Calculated properties

[r2SCAN+rVV10] 2H-MoSe2 (space group P63/mmc) doped with 2.0×10²¹ cm⁻³ niobium occupying 12.5% of the molybdenum sites, bulk layered crystal, periodic array of neutral dopants, at the undoped r2SCAN+rVV10 lattice, site symmetry -6m2 (remark: not checked against measurements): average distance from Nb to its nearest neighbors = 2.559 Å, off-centre displacement of niobium = 0.00 Å, mean undoped-host bond length at the substitution site = 2.530 Å
[r²SCAN] niobium-doped In2O3 (Ia-3) containing 9.5×10²⁰ cm⁻³ of substitutional Nb_In (3.12% of that sublattice), periodic array of neutral dopants, site beside 6 O, at the undoped r2SCAN lattice, site symmetry 2 (remark: not checked against measurements; another form is close in energy, and other methods may prefer it): average distance from Nb to its nearest neighbors = 2.024 Å, min. NN distance of Nb = 1.947 Å, maximum nearest-neighbour distance of Nb = 2.162 Å, off-centre displacement of niobium = 0.05 Å, mean undoped-host bond length at the substitution site = 2.189 Å, direction-averaged linear strain of the lattice at zero stress = 0.226 %
[r2SCAN+rVV10] 2H-MoTe2 (space group P63/mmc) doped with 1.6×10²¹ cm⁻³ niobium occupying 12.5% of the molybdenum sites, bulk layered crystal, periodic array of neutral dopants, at the undoped r2SCAN+rVV10 lattice, site symmetry -6m2 (remark: not checked against measurements): average distance from Nb to its nearest neighbors = 2.761 Å, off-centre displacement of niobium = 0.00 Å, mean undoped-host bond length at the substitution site = 2.722 Å